crystal & system & theory & remark & isotropic hyperfine constant a$_{iso}$ of ¹³⁹La [MHz] & lanthanum-139 axial hyperfine parameter b (with A∥ = a + 2b) [MHz] \\
\hline
A-type lanthanum oxide & Vac$_{\mathrm{O}}$-Vac$_{\mathrm{La}}$ complex, charge -2, spin 1/2, on the O site with 4 La at a mean 2.39 Å, about Cs symmetry, nucleus: La with 7 O at 2.35 to 2.71 Å, 3.95 Å from the atom with the most spin, mean of 2 alike & HSE & the isotropic part lacks core polarization & 12.3 & 0.33 \\